Computed values

Formula & Symmetry & Method & Result \\
\hline
WCrFeAl & F-43m & r²SCAN & mean Bader charge (W) -0.43 e; mean Bader charge (Cr) -0.14 e; mean Bader charge (Fe) -0.92 e; mean Bader charge (Al) 1.49 e \\
Ag8GaAl2 & C2/m & r²SCAN & mean Bader charge (Ag) -0.29 e; mean Bader charge (Ga) 0.26 e; mean Bader charge (Al) 1.05 e \\
orthorhombic Ca3Pt3Ga8 & Immm & r²SCAN & mean Bader charge (Ca) 1.40 e; mean Bader charge (Pt) -1.20 e; mean Bader charge (Ga) -0.07 e \\
tetragonal SrLa2Si2 & P4/mbm & r²SCAN & mean Bader charge (Sr) 1.15 e; mean Bader charge (La) 1.15 e; mean Bader charge (Si) -1.60 e \\
Ba2Zn3In4Ga & P-4m2 & r²SCAN & mean Bader charge (Ba) 1.23 e; mean Bader charge (Zn) -0.32 e; mean Bader charge (In) -0.29 e; mean Bader charge (Ga) -0.35 e \\
A-site-ordered perovskite SrCu3Sn4O12 & - & r²SCAN & mean Bader charge (Sr) 1.60 e; mean Bader charge (Cu) 1.19 e; mean Bader charge (Sn) 2.59 e; mean Bader charge (O) -1.29 e \\
triclinic WTeSe3I & P-1 & r2SCAN+rVV10 & mean Bader charge (W) 1.22 e; mean Bader charge (Te) 0.18 e; mean Bader charge (Se) -0.34 e; mean Bader charge (I) -0.38 e \\
Sr3Pt7B2 & R-3m & r²SCAN & mean Bader charge (Sr) 1.39 e; mean Bader charge (Pt) -0.69 e; mean Bader charge (B) 0.32 e \\
monoclinic MnNb2S6 & C2/m & r2SCAN+rVV10 & mean Bader charge (Mn) 0.99 e; mean Bader charge (Nb) 1.89 e; mean Bader charge (S) -0.80 e \\
monoclinic In2GaAlSe6 & C2/c & r2SCAN+rVV10 & mean Bader charge (In) 1.22 e; mean Bader charge (Ga) 1.07 e; mean Bader charge (Al) 2.22 e; mean Bader charge (Se) -0.96 e \\
cubic BaIrGe & P213 & r²SCAN & mean Bader charge (Ba) 1.27 e; mean Bader charge (Ir) -1.25 e; mean Bader charge (Ge) -0.02 e \\
tetragonal La3YBi2 & P-4m2 & r2SCAN+rVV10 & mean Bader charge (La) 1.00 e; mean Bader charge (Y) 0.62 e; mean Bader charge (Bi) -1.82 e \\
orthorhombic Cm2Se2S & Cmcm & r2SCAN+rVV10 & mean Bader charge (Cm) 1.80 e; mean Bader charge (Se) -1.18 e; mean Bader charge (S) -1.24 e \\
FeRh6Zn & P4/mmm & r²SCAN & mean Bader charge (Fe) 0.80 e; mean Bader charge (Rh) -0.22 e; mean Bader charge (Zn) 0.53 e \\
trigonal CsFeMo2O8 & P-3 & r2SCAN+U & mean Bader charge (Cs) 0.91 e; mean Bader charge (Fe) 2.06 e; mean Bader charge (Mo) 2.76 e; mean Bader charge (O) -1.06 e \\
BaTe4O9 & C2/c & r²SCAN & mean Bader charge (Ba) 1.69 e; mean Bader charge (Te) 2.38 e; mean Bader charge (O) -1.24 e \\